{"compound": "cubic ZnSe", "system": "under an applied pressure of 2 GPa", "method": "GW (G₀W₀@PBE)", "theoretical bandgap energy [eV]": 2.53, "expt.": "ZnSe (F-43m) at ambient pressure: band gap = 2.58 eV (298 K, direct)"}
{"compound": "rhombohedral BAlN2", "space_group": "#160", "method": "HSE06@PBE", "theoretical bandgap energy [eV]": 4.46}
{"compound": "rhombohedral MgSiS3", "space_group": "#148", "method": "PBE0@PBE", "theoretical bandgap energy [eV]": 3.23}
{"compound": "rhombohedral Ca2PI", "space_group": "#166", "system": "under an applied pressure of 2 GPa", "method": "HSE06@PBE", "theoretical bandgap energy [eV]": 2.27}
{"compound": "B2 CoAl", "system": "-1% equibiaxial strain in (001)", "method": "WC", "theoretical bandgap energy [eV]": 0.00, "expt.": "unstrained CoAl (Pm-3m): band gap = 0 eV (metallic, no gap)"}
{"compound": "PtS", "space_group": "P42/mmc", "system": "at 8 GPa", "method": "DFT (PBEsol)", "theoretical bandgap energy [eV]": 0.54, "expt.": "PtS (P42/mmc) at ambient pressure: band gap = 0.64 eV (thermal gap)"}
{"compound": "CsI", "space_group": "Fm-3m", "method": "DFT (PBE)", "theoretical bandgap energy [eV]": 3.87, "expt.": "CsI (B2 (CsCl type), Pm-3m): band gap = 6.4 eV (at zero pressure)"}
{"compound": "rock-salt ZnO", "space_group": "#225", "method": "TPSS", "theoretical bandgap energy [eV]": 1.10, "expt.": "ZnO (P63mc): band gap = 3.2 eV (300 K)"}
{"compound": "tetragonal Ga2InP3", "space_group": "#119", "method": "HSE06@PBE", "theoretical bandgap energy [eV]": 2.01}
{"compound": "cubic C", "space_group": "#227", "system": "+1.6% equibiaxial strain in (001)", "method": "GW (G₀W₀@PBE)", "theoretical bandgap energy [eV]": 4.89, "expt.": "unstrained C (diamond, Fd-3m): band gap = 5.48 eV (298 K)"}
{"compound": "B3 BeSe", "method": "PBE0@PBE", "theoretical bandgap energy [eV]": 4.11, "expt.": "band gap = 4.0 eV"}
{"compound": "tetragonal BaO2", "space_group": "#139", "method": "GW (G₀W₀@PBE)", "theoretical bandgap energy [eV]": 3.95}